## Nb3VTe8 (R-3m), sheet, 3 layers
rVV10 results
remark: not the ground state
electron work function: 4.78 eV

## Al5Ga (#164), Al_Ga^{0} defect, 24-atom supercell
r2SCAN results
DOS near EF (about ±0.4 eV): 0.378 states/eV per atom

## ScNiAlN (P4/nmm), (101) surface, 9.4 Å film
HSE06 results
DOS near EF (about ±0.2 eV): 0.323 states/eV per atom

## Al2PtRhLa (#129), V_Pt^{0} defect, 30-atom supercell
r2SCAN results
DOS near EF (about ±0.4 eV): 0.540 states/eV per atom

## Ga6P5Sb (#156), Zn_Ga defect (site 3 of 6), on 1 of 18 sublattice sites
HSE06 results
substitutional energy: 0.50 eV

## Ti8Zn (I4/mmm), (110) surface, 12.2 Å film
vdW-DF2 results
DOS near EF (about ±0.2 eV): 1.886 states/eV per atom

## ScLu3O6 (#148), La_Sc defect (site 1 of 2), on 1 of 4 sublattice sites
PBEsol results
calculated widest band gap in the vicinity of the Fermi level: 3.701 eV
calculated ε(lowest unoccupied) − ε(highest occupied): 3.701 eV

## La2IrRh2Hg (C2/m)
HSE06 results
formation energy per atom: -0.65 eV/atom